## BiO2 in P42/mnm
HSE06 results
total magnetic moment per atom: 0.00 μB per atom

## Na4CO4 in I-42m
r2SCAN results
cell volume per atom: 14.3 Å3/atom

## K3Co2H9 in R3m, without spin polarization
r2SCAN results
formation energy from the elements: -0.23 eV per atom

## Pb4MnTe5 in P-3m1
r2SCAN results
formation energy from the elements: -0.48 eV per atom

## KTiSb in P4/nmm
r²SCAN+rVV10 results
remark: the magnetic order is undecided
maximum on-site magnetic moment: 1.47 μB
net magnetization: 0.27 T
Fermi-level spin polarization magnitude: 97 %
lowest energy among non-FM spin configurations, referenced to FM: 0.3 meV per magnetic atom

## RbCuMnTe2 in I-4m2
r²SCAN+rVV10 results
maximum on-site magnetic moment: 4.16 μB
net magnetization: 0.00 T
lowest energy among non-FM spin configurations, referenced to FM: -125 meV per magnetic atom

## Na2Ta6B3S6 in P-31m
r2SCAN results
cell volume per atom: 16.7 Å3/atom

## NiMn2PtO6 in Cmmm
r²SCAN+U results
formation energy from the elements: -1.44 eV per atom

## Ta4CoRu3 in Im-3m
r2SCAN results
maximum on-site magnetic moment: 1.74 μB
net magnetization: 0.29 T
Fermi-level spin polarization magnitude: 50 %
lowest energy among non-FM spin configurations, referenced to FM: 52 meV per magnetic atom

## V2F7 in C2/c
r²SCAN+U results
maximum on-site magnetic moment: 1.52 μB
net magnetization: 0.00 T
lowest energy among non-FM spin configurations, referenced to FM: -2 meV per magnetic atom

## NbFeGe in P-62m
r2SCAN results
maximum on-site magnetic moment: 2.46 μB
net magnetization: 0.00 T
Fermi-level spin polarization magnitude: 0.0 %
lowest energy among non-FM spin configurations, referenced to FM: -141 meV per magnetic atom

## EuPt2Al2 in P-3m1
r2SCAN results
calculated band gap: 0.00 eV